Within MACE-MPA-0 (machine-learned potential), rhombohedral V₂O₃ (uniaxial strain ∥ [0001]: -2.4%) (remark: doubtful: it relaxed to a cell whose proportions differ from the given one's by over 8%) is found to have a strain energy E_s of 2.736 meV/atom and a tension-positive uniaxial stress of -3.272 GPa. GeSiN₂O [Cm] (-2.4% (100) biaxial strain, out-of-plane dimension fixed) was studied in PET-MAD-S 1.6+D3(BJ) (machine-learned potential), where its strain energy E_s equals 13.21 meV/atom and its mean in-plane normal stress in the tension-positive convention equals -7.106 GPa.